Simulation summary

| Crystal | Space group | Case | Theory | Remark | Result |
|---|---|---|---|---|---|
| Ga4AlN4P | R3m, rhombohedral | neutral Ga monovacancy (site 1 of 4), 30-atom supercell | DFT-PBEsol | - | density of states within about 0.4 eV of the Fermi level 0.074 states/eV per atom |
| Ge2Si2C | R3m, rhombohedral | - | PBE+D3 | - | density of states within about 0.4 eV of the Fermi level 0.150 states/eV per atom |
| Si4Ge3Sn | P3m1, trigonal | Al substitutional on Si (next to 4 Si), dopant: Al, 6.25% | DFT (r2SCAN) | - | density of states within about 0.4 eV of the Fermi level 0.084 states/eV per atom |
| CoNi3SiGe3 | Pm | - | DFT-PBEsol | - | density of states within about 0.4 eV of the Fermi level 0.339 states/eV per atom |
| Ti2TaPd3Ge3 | Amm2 | - | LAK | - | density of states within about 0.4 eV of the Fermi level 0.512 states/eV per atom |
| BiVP2Br2 | Pm, monoclinic | neutral Bi-on-vanadium antisite defect, 24-atom supercell | PBE+D3(BJ) | - | density of states within about 0.4 eV of the Fermi level 0.366 states/eV per atom |
| Sc3AlN | Pm-3m | Sb substituting for Al, 1 in 7 | DFT-PBEsol | - | density of states within about 0.4 eV of the Fermi level 0.474 states/eV per atom |
| CuSn3O4 | Pmm2, orthorhombic | neutral O monovacancy (next to 2 Cu and 2 Sn), 32-atom supercell | PBE+D3(BJ) | - | density of states within about 0.4 eV of the Fermi level 0.168 states/eV per atom |
| HfTi3C2N2 | Pmm2 | neutral C vacancy (next to 6 Ti), 32-atom cell | DFT-PBEsol | - | density of states within about 0.4 eV of the Fermi level 0.311 states/eV per atom |
| W2C | P-31m | Cl substituting for C (site 1 of 2), 1 in 9 | DFT-PBEsol | - | density of states within about 0.4 eV of the Fermi level 0.567 states/eV per atom |
| SrAg4Sb2 | R-3m | Se substituting for Sb, 1 in 8 | DFT (r2SCAN) | - | density of states within about 0.4 eV of the Fermi level 0.185 states/eV per atom |
| Li2AgGe | R-3m, rhombohedral | - | rev-vdW-DF2 | - | density of states within about 0.4 eV of the Fermi level 0.184 states/eV per atom |
| Hf4C3N | Pm-3m, cubic | neutral O at an interstitial site, 32-atom supercell | DFT (r2SCAN) | - | density of states within about 0.4 eV of the Fermi level 0.151 states/eV per atom |
| HfTa2NbC4 | Cmmm, orthorhombic | neutral Ta-on-Nb antisite defect, 32-atom supercell | DFT (r2SCAN) | - | density of states within about 0.4 eV of the Fermi level 0.286 states/eV per atom |
| NbW2MoSe8 | Pmm2, orthorhombic | neutral W monovacancy (site 2 of 2), 24-atom supercell | rev-vdW-DF2 | - | density of states within about 0.4 eV of the Fermi level 0.634 states/eV per atom |
| NbMoS2Se2 | P-6m2, hexagonal | - | r²SCAN+rVV10 | - | density of states within about 0.4 eV of the Fermi level 0.467 states/eV per atom |
| ruthenium diboride (RuB2) | Pmmn, orthorhombic | neutral Ru monovacancy, 24-atom supercell | DFT (r2SCAN) | - | density of states within about 0.4 eV of the Fermi level 0.239 states/eV per atom |
| tantalum metal (Ta) | Im-3m, cubic | neutral H at an interstitial site, 32-atom supercell | DFT (LDA) | - | density of states within about 0.4 eV of the Fermi level 1.245 states/eV per atom |
| simple cubic germanium | - | neutral N at an interstitial site, 32-atom supercell | DFT (LDA) | - | density of states within about 0.4 eV of the Fermi level 0.458 states/eV per atom |
| Pt3SSe5 | Cm, monoclinic | - | r²SCAN+D3(BJ) | doubtful: the average over energy may be far from the value at the Fermi level itself, and can even change the other way | density of states within about 0.4 eV of the Fermi level 0.165 states/eV per atom |
| MgAg | R-3m, rhombohedral | neutral Ag monovacancy, 32-atom supercell | DFT-PBEsol | - | density of states within about 0.4 eV of the Fermi level 0.332 states/eV per atom |
| Ti2SSe3 | P3m1 | As substituting for Se (site 2 of 3), 1 in 12 | r²SCAN+D3(BJ) | - | density of states within about 0.4 eV of the Fermi level 0.276 states/eV per atom |
| HfWO5 | Pm, monoclinic | - | DFT (r2SCAN) | doubtful: the average over energy may be far from the value at the Fermi level itself, and can even change the other way | density of states within about 0.4 eV of the Fermi level 0.016 states/eV per atom |
| TiIrO4 | Cmmm, orthorhombic | neutral O monovacancy (next to 1 Ir and 2 Ti), 24-atom supercell | DFT (LDA) | - | density of states within about 0.4 eV of the Fermi level 0.432 states/eV per atom |
| TiPt3SSe7 | Pm, monoclinic | Br substitutional on Se (site 6 of 7), dopant: Br, 7.14% | DFT (LDA) | doubtful | density of states within about 0.4 eV of the Fermi level 0.295 states/eV per atom |
| Si2CGe | Pmm2 | - | DFT-PBEsol | - | density of states within about 0.4 eV of the Fermi level 0.126 states/eV per atom |
| HfTiGe2Si2 | F222, orthorhombic | - | DFT-PBE | - | density of states within about 0.4 eV of the Fermi level 0.359 states/eV per atom |
| Al2Cd | I4/mmm, tetragonal | neutral Cd monovacancy, 27-atom supercell | PBE+D4 | - | density of states within about 0.4 eV of the Fermi level 0.434 states/eV per atom |
| MnFePtNi9 | P4mm, tetragonal | - | DFT-PBE | - | density of states within about 0.4 eV of the Fermi level 1.137 states/eV per atom; spin polarisation near the Fermi level -41.42 %; largest spin moment on one atom 3.379 μB; energy of mixing from Fe2PtNi9 and Mn2PtNi9 in the P4/mmm structure -0.796 meV/atom |
| Ti3VSi8 | C222, orthorhombic | Hf substitutional on Ti (site 2 of 2), substitution level 1/6 | DFT (r2SCAN) | - | density of states within about 0.4 eV of the Fermi level 0.280 states/eV per atom |
| TiW | Cmmm, orthorhombic | Mn substitutional on Ti, substitution level 1/16 | DFT (r2SCAN) | - | density of states within about 0.4 eV of the Fermi level 1.088 states/eV per atom |
| ScTaMo4 | F-43m, cubic | Hf substitutional on Sc, substitution level 1/4 | WC | - | density of states within about 0.4 eV of the Fermi level 0.578 states/eV per atom |